Computed values

With HSE06 with spin-orbit coupling where it matters, averaged at 300 K, over all directions, we obtain for Ga₄TeSe₃ (P6₃mc) an avg. mh* at the HSE06 level of 0.29 m_0.

With HSE06 with spin-orbit coupling where it matters, averaged at 300 K, over all directions, we obtain for Ga₂SbSe₄ (P4/nnc) an avg. mh* at the HSE06 level of 1.75 m_0.